DFT results

Task: estimate the r2SCAN meta-GGA result for an O interstitial at the metastable configuration of the coincidence-lattice interface between Al-terminated θ-CuAl2(001) and N-terminated WC-type TaN(0001) (area per solute 1.08 nm², supercell with 3:15 surface cells, rotation angle 15°, in-plane strains in TaN of 0.1% and -3.7%) (remark: not checked against measurements; an idealized interface, with no sites tried inside the TaN; the clean interface may be only metastable; a lower structure may exist).
Answer: ΔE_seg for the preferred segregation site, vs an interstitial site in bulk CuAl2 (<0 = bound) -0.73 eV